Calculated properties

formula & system & theory & remark & W 4f7/2 core-level binding energy relative to E$_{F}$ (calibrated against one experimental peak) [eV] & ΔBE(W 4f7/2) vs. the substrate peak [eV] \\
\hline
uncovered (110) face of tungsten & surface W atom (bonded to 10 W, and to 2 C and Ru of the adsorbate; 0.1 Å above the adsorbate-free surface's top heavy atom) beside intact adsorbed RuCp2, coverage 0.88 per nm² & RPBE ΔSCF on r2SCAN+rVV10 geometries & its lab check passed, but had no case like this; partly dissociated, with a bond stretched by over 18% & 31.34 & -0.05 \\